BiCuBa [P63/mmc] was studied in r2SCAN+rVV10, where its enthalpy of formation equals -0.68 eV/atom. La9Ni5O19 [Fmm2] was studied in r²SCAN, where its enthalpy of formation equals -2.84 eV/atom. Within vdW-DF-cx, HfTe3 [P21/m] is found to have an enthalpy of formation of -0.64 eV/atom. Ba4In2Te2Se5 [P4/mbm] was studied in r2SCAN+rVV10, where its enthalpy of formation equals -1.72 eV/atom. In3Rh2Sc3 [P-62m] was studied in r²SCAN, where its enthalpy of formation equals -0.76 eV/atom. Within r²SCAN, Sn2Zr [P6222] is found to have an enthalpy of formation of -0.43 eV/atom. Within r²SCAN, scheelite-type NbDyO4 is found to have an enthalpy of formation of -3.48 eV/atom. Ga15Ir24MnLa8 [Cmm2] (no spin) was studied in r²SCAN, where its enthalpy of formation equals -0.71 eV/atom. Nb2SrBa3O9 [P63/m] was studied in r²SCAN, where its enthalpy of formation equals -3.19 eV/atom. CuSc2Si3 [Fmmm] was studied in r²SCAN, where its enthalpy of formation equals -0.64 eV/atom. SnZnLi2S4 [I-42m] was studied in HSE06+D3, where its enthalpy of formation equals -1.05 eV/atom. Within r²SCAN, ZnAu [P63/mmc] is found to have an enthalpy of formation of -0.17 eV/atom. Experimentally, ZnAu (Pm-3m) has a formation enthalpy of -46.1 kJ/mol (298 K). Within r²SCAN, Ir8RuAs23 [Pm] is found to have an enthalpy of formation of -0.40 eV/atom. Within r²SCAN, Ga3NiV12 [Pmmm] is found to have an enthalpy of formation of -0.22 eV/atom. AuIrNb6 [Pm-3] was studied in r²SCAN, where its enthalpy of formation equals -0.31 eV/atom. Within r²SCAN, Ta15OsAg16O48 [R-3] is found to have an enthalpy of formation of -2.14 eV/atom.